Computed values

V adatom on the Si-terminated C40 VSi2(10-12) surface, most stable termination, unreconstructed / RPBE (remark: not checked against measurements; uses lower magnetic states in which it wasn't relaxed; this ideal face wouldn't be stable in equilibrium) / effective formation energy (against the bulk, stoichiometric crystal at 300 °C) 1.18 eV